## an As dangling bond (backed by two Ga and one Al) near the interface of Al2O3 on As-terminated GaAs(001), 1.0 Å into the GaAs from interface 2, the lower As-terminated (001) face of GaAs against Al2O3, total charge 0, reaction: among the atoms of As• + HF, a step that breaks As-H and Al-F and forms As-H and Al-F
HISS results
remark: one path at one site in one model; a more direct path may be much lower; the dangling bond's spin starts on another atom; an end point may not be fully relaxed; more than one step, with one saddle converged; not checked against measurements
energy of the transition state relative to the neutral passivated site alone and a free H atom: -1.19 eV